Simulation summary

compound, symmetry, case, functional, remark, result
BaMg₃Ga₂, C2/m, -, MACE-MPA-0 (machine-learned potential), -, incompressibility 33 GPa
Ta₆Mo, I4/mmm, "(1 0 1)-oriented surface, 9.6 Å thin film", EAM (force field), -, surface energy σ 2.5 J/m²
CaTi₂Ir₂, I4/mmm, -, r2SCAN+SOC, -, average DOS within approximately ±0.4 eV of the Fermi level 0.657 states/eV per atom
Ba3Ge4, Immm, "(100) surface, 10.6 Å film", r2SCAN+SOC, -, work function Φ 2.5 eV
cubic Laves phase TiCr₂, -, "Ca atom occupying a Ti lattice site, on 1 of 8 sublattice sites", mBEEF, -, ΔE_sub 4.5 eV
Nb₂Ir₂In, P4/mbm, "(1 0 1)-oriented surface, 9.6 Å thin film", HSE06, -, calculated band gap 0.0 eV
PuCl₃, P6₃/m, "Ti atom occupying a Pu lattice site, on 1 of 6 sublattice sites", PBEsol, doubtful, average DOS within approximately ±0.4 eV of the Fermi level 1.582 states/eV per atom; spin polarisation near the Fermi level 99.37 %
Mg₄LaIr₂, P4₂/mnm, "(1 0 0)-oriented surface, 8.4 Å thin film", r2SCAN, -, mean nearest-neighbour (NN) spacing 2.662 Å; film thickness t from the outermost nuclear positions 7.284 Å; minimum atomic pair distance r_min 2.557 Å
GeSi15, R3, "neutral Si vacancy (site 1 of 7), 32-atom cell, Si-rich", r2SCAN, -, formation energy E_f 2.2 eV
SrTaIr, P4/nmm, "(1 0 0)-oriented surface, 9.0 Å thin film", MVS, -, work function Φ 3.2 eV
PdGeS, Pca2₁, "Tl atom occupying a Ge lattice site, on 1 of 8 sublattice sites", PBEsol+DMFT, -, largest lasting magnetic moment of any d shell in the paramagnetic regime 0.031 Bohr magnetons; largest unscreened (instantaneous) d-shell local moment 0.867 Bohr magnetons
Rb₅AuO₂Te, P4/mmm, -, r2SCAN, -, mean atomic volume 34 Å³ per atom
Ni2SeS3, -, "neutral Se vacancy in a sheet, 36-atom cell, from the pure elements", r2SCAN, -, formation energy E_f 0.7 eV
pyrite PdN₂, Pa3̄, "(1 1 0)-oriented surface, 3.4 Å thin film", HSE03, -, electron affinity 4.5 eV
ilmenite-type NiTiO₃, -, "W atom occupying a Ti lattice site, on 1 of 8 sublattice sites", r2SCAN, not the ground state; doubtful, a-axis length 5.030 Å; cell length c 13.81 Å; mean distance between the dopant and its 6 nearest neighbours 1.985 Å; volume change per atom 0.842 %
ZrNb₂CN₂, P3̄m1, "(101̄0)-oriented surface, 8.2 Å thin film", HSE06, -, average DOS within approximately ±0.2 eV of the Fermi level 0.246 states/eV per atom